{"compound": "InGaZnO4 in the amorphous state", "system": "In atom (bonded to 5 O; 3.17 Å from the defect) at interstitial H (charge -1; as H on metal; nearest metals Zn at 1.7 Å, Zn at 1.8 Å, In at 2.2 Å, Zn at 2.5 Å and In at 3.2 Å)", "method": "DFT (r2SCAN)", "remark": "such values missed their lab check, which had only other elements; a learned potential made the glass; usually not the lowest form at this charge", "nuclear quadrupole interaction constant C_Q(¹¹⁵In) [MHz]": -169, "quadrupole asymmetry parameter η": 0.73}